First-principles data

ordered Al0.2Sc0.8N (I4/m) by DFT-PBEsol → E_form -1.9 eV/atom